Computed values

With HSE06 hybrid DFT, we obtain for Se on Si's site next to a vacancy of Si in diamond cubic Si in Fd-3m (charge 0, spin 1, about C3v symmetry, nucleus: Si with 4 Si at 2.35 to 2.37 Å, 2.37 Å from the atom with the most spin, mean of 6 alike) (remark: the ground state is unsure; the isotropic part lacks core polarization) an eigenvalue of A(²⁹Si) closest to zero of -8.56 MHz, a middle principal silicon-29 HFC value by magnitude of -9.44 MHz and a largest-magnitude principal value of the ²⁹Si hyperfine tensor of -16.0 MHz. With HSE06 hybrid DFT, we obtain for the vacancy-aluminum pair (V_C–Al_Si) in 4H-SiC in P6₃mc, #186 (4H polytype, charge 0, spin 1/2, on the hexagonal site of C and the quasi-cubic site of Si, about Cs symmetry, nucleus: Si with 3 C at 1.87 to 1.88 Å, with the most spin) (remark: the isotropic part lacks core polarization) an eigenvalue of A(²⁹Si) closest to zero of -296 MHz, a middle principal silicon-29 HFC value by magnitude of -297 MHz and a largest-magnitude principal value of the ²⁹Si hyperfine tensor of -444 MHz. With HSE06 hybrid DFT, we obtain for an oxygen divacancy (V_O–V_O) in low quartz (SiO₂) (charge -1, spin 1/2, about C2 symmetry, nucleus: Si with 3 O at 1.66 to 1.68 Å and 1 Si at 2.53 Å, 2.53 Å from the atom with the most spin, mean of 2 alike) (remark: the isotropic part lacks core polarization) an eigenvalue of A(²⁹Si) closest to zero of -510 MHz, a middle principal silicon-29 HFC value by magnitude of -518 MHz and a largest-magnitude principal value of the ²⁹Si hyperfine tensor of -572 MHz. Calculations on the vacancy-titanium pair (V_N–Ti_Si) in β-Si₃N₄ in P6₃/m, #176 (charge -3, spin 1, on the N site with 3 Si at a mean 1.74 Å, about Cs symmetry, nucleus: Si with 4 N at 1.71 to 1.75 Å, 5.14 Å from the atom with the most spin, mean of 2 alike) with HSE06 hybrid DFT (remark: the ground state is unsure; the isotropic part lacks core polarization) yield an eigenvalue of A(²⁹Si) closest to zero of -5.06 MHz, a middle principal silicon-29 HFC value by magnitude of -5.19 MHz and a largest-magnitude principal value of the ²⁹Si hyperfine tensor of -5.96 MHz.